First-principles data

OFR2 gives RbTlIn2Cl4 (rubidium thallium indium chloride) in P2/m (+3.6% biaxial strain in the (010) plane, other dimensions held) a computed E_gap of 2.25 eV. PET-MAD-S 1.6 (machine-learned potential) gives Li2CuBiS4 (lithium copper bismuth sulfide) in I-42m (remark: doubtful: the cell and its end members may not have kept one structure) an excess enthalpy over a mechanical mixture of I-42m Cu3BiS4 and I-42m Li3BiS4 of 4.995 meV atom⁻¹. r²SCAN predicts that intermetallic Pd5Ag in P4/mmm has a lowest zone-center optical phonon frequency (negative if imaginary) of 63.69 cm⁻¹. GLLB-SC predicts that InHCl in I4/mmm (at 2 GPa) has a computed E_gap of 4.20 eV.